DFT results

* In3TeSeS (space group Cm, No. 8), ultrathin sheet, layer number N = 1: LDA (remark: doubtful) m_h* (harmonic average over directions) 3.173 mₑ
* LaLuSc2Al4O12 (space group C2/m, No. 12): PBE m_h* (harmonic average over directions) 1.564 mₑ, mixing energy relative to LaScAl2O6 and LuScAl2O6 in the P-3m1 structure -7.572 meV per atom
* CuI (space group P3m1, No. 156), ultrathin sheet, layer number N = 1: LDA m_h* (harmonic average over directions) 0.434 mₑ
* ScIn3O6 (space group Cm, No. 8): SCAN (remark: doubtful) m_h* (harmonic average over directions) 1.954 mₑ
* SnSi2N4 (space group P21/m, No. 11): r2SCAN m_h* (harmonic average over directions) 1.295 mₑ
* ordered MgSi0.5Ge0.5O3 (space group Cm, No. 8): PBE (remark: doubtful) m_h* (harmonic average over directions) 2.540 mₑ
* HfSSe (space group P3m1), sheet, 2 layers: PBE+D3(BJ) m_h* (harmonic average over directions) 0.209 mₑ
* ZrGe2Si3N8 (space group C2/m, No. 12): LDA (remark: doubtful) m_h* (harmonic average over directions) 0.877 mₑ